First-principles data

| Compound | Space group | System | Theory | γ_surf [J/m2] |
|---|---|---|---|---|
| Ta6WN7 | P-6 | (24-61) surface | r2SCAN meta-GGA | 2.93 |